According to SevenNet-0 (machine-learned potential), PtPdRu2O8 (Immm, orthorhombic) (remark: doubtful: the cell and its end members may not have kept one structure) has a ΔH_mix relative to RuPdO4 (Cmmm) and RuPtO4 (Cmmm) of -8.071 meV per atom.